DFT results

When In2Sb2S3Te3 in P2/m is calculated with TM, the density of electronic states g(E) within roughly 0.2 eV on either side of the Fermi level is 0.222 states/eV per atom. We ran PBEsol on RuBi2O6 in C2/m (-1.6% biaxial strain in the (100) plane) and found that its atomic volume is 13 Å^3/atom.